[r²SCAN+rVV10] molybdenum phosphide Mo5P3 [Amm2]: mean atomic volume = 15 Å^3/atom
[DFT (PBEsol)] TiCoPd2 intermetallic [P4/mmm]: largest local moment = 0.99 Bohr magnetons, saturation magnetization = 0.17 T, absolute spin polarisation at the Fermi level = 86 %, min(E_non-FM) − EFM = 29 meV per magnetic atom
[DFT (r2SCAN)] tantalum carbide Ta5C3 [C2/m]: formation energy = -0.7 eV/atom
[DFT (r2SCAN)] L21 Co2MnAl: bulk modulus = 197 GPa